First-principles data

Compound; Space group; Method; Density of states within about 0.4 eV of the Fermi level [states/eV per atom]
calcium platinum silicide Ca2PtSi; R3m, No. 160; HSE06; 0.521
VP4; C2/c; HSE06; 0.323